Simulation summary

formula  symmetry  case  theory  remark  result  expt.
I$_3$Li$_7$O$_2$  #139  -  PBEsol  -  static permittivity 11  -
Cd$_3$S$_2$Se  #160  -  PBEsol  without LO-TO splitting  top optical phonon 291 cm⁻¹  -
NaScTe$_2$  #166  -  PBEsol  -  mean electron mass 0.56 electron masses  -
Ga$_7$NP$_6$  #119  -  PBEsol  -  calculated smallest direct gap 0.845 eV  -
C$_4$Si$_3$Ti  #156  -  PBEsol  -  volume 11 Å³ per atom  -
AuCuZn$_4$  #123  -  PET-MAD-S 1.6 (machine-learned potential)  -  volume 14 Å³ per atom  -
O$_4$SiSr$_2$  #139  -  r2SCAN  -  density 5.285 g/cm³; mean distance to the nearest neighbour 2.028 Å; lattice constant a 3.705 Å; lattice constant c 12.24 Å; mean distance from the Si site to its 6 nearest neighbours 1.833 Å  O4SiSr2 (orthorhombic, Pnma): density = 4.5 g/cm³ (298 K)
CPbSi$_4$  #44  -1.2% strain applied along the [010] axis  PBEsol  -  lowest optical phonon at the zone centre (negative if imaginary) 61.99 cm⁻¹  -
Cu3AsSe4  P-43m  -  r2SCAN  without LO-TO splitting  top optical phonon 214 cm⁻¹  -
Ag$_2$Se$_2$Sr  #164  -  optB88-vdW  -  volume 25 Å³ per atom  -
CuGe$_2$Pt$_7$  #8  -  PBEsol  -  lowest optical phonon at the zone centre (negative if imaginary) 47.32 cm⁻¹  -
CrTi$_2$  #63  -0.5% (001) biaxial strain  PBEsol  without LO-TO splitting  top optical phonon 275 cm⁻¹  -
D022 TaNi3  I4/mmm  -  BEEF-vdW  without LO-TO splitting  top optical phonon 243 cm⁻¹  -
Fe$_5$W  #189  -  r2SCAN  -  elastic constant C33 606.9 GPa; elastic constant C44 160.4 GPa; Poisson's ratio (Hill average) 0.282; longitudinal speed of sound in a polycrystal 6.716 km/s; transverse speed of sound in a polycrystal 3.699 km/s; elastic Debye temperature 553.2 K  -
TaCo2B2  I4/mmm  -1.5% biaxial strain in the (110) plane  r2SCAN  -  calculated band gap 0.0 eV  -
N$_6$Zn  #14  -0.75% strain applied along the [010] axis  rVV10  -  volume 14 Å³ per atom  -